Formula	Space group	System	Theory	Result
LaBO3	Pnma	-	perturbation theory (r2SCAN)	electronic permittivity, as AMSET was given it 3.6
monoclinic Ca2Ho3Se6	C2/m	-	r2SCAN+rVV10	least plasma energy over polarisations 2.66 eV; ratio of the second-greatest to the greatest of the three principal plasma energies 0.99; share of sunlight that a flat surface absorbs 73 %; transmittance of daylight through a film 10 nm thick 91 %; plasmonic quality −ε1/ε2 at 633 nm 0.00; reflectance at 633 nm 13 %
cubic Mg3Pd4Bi	Im-3m	-	r2SCAN+rVV10	volume 17 Å³ per atom
PbPr2Se4	I-42d	(112) surface	DFT (r2SCAN)	surface energy 0.5 J/m²